BaPbTi2O6 (space group Pmm2, orthorhombic), on the lattice of BaPbZr2O6 | HSE06 | computed band gap 3.09 eV
HfZrO4 (space group P21, monoclinic), +3.6% biaxial strain in the (010) plane | PBE0@PBE | computed band gap 6.55 eV